F adatom on Si-terminated tetragonal WSi2(112) at an F precoverage of 16.9 nm⁻², periodic surface cell of 1.24 square nanometres | rev-vdW-DF2 (remark: the surface itself rearranges; the layer rearranges into a lower form than its reference; the layer has a lower arrangement that the search missed; may include a further rebuilding of the surface) | minimum adsorbate–surface F–Si distance 1.58 Å